formula  space group  system  theory  calculated energy gap [eV]
PbCO2Cl  No. 12  (010) in-plane biaxial strain of +1%  DFT (r2SCAN)  3.3
RbIn2ClBr2  No. 139  same cell size and shape as KIn2ClBr2  evGW@r²SCAN  3.0
MgTiRu2  No. 123  same cell size and shape as MgVRu2  DFT (r2SCAN)  0.0
Lu2NbPO8  No. 111  -  DFT (LDA)  3.1